DFT results

Ga₃AuMg₂ (Pmm2) was studied in DFT-r2SCAN, where its volume equals 18.3 Å³/atom.
Hf₄AsGaN₂ (P6̄m2) was studied in r2SCAN+SOC, where its energy of formation equals -1.29 eV/atom.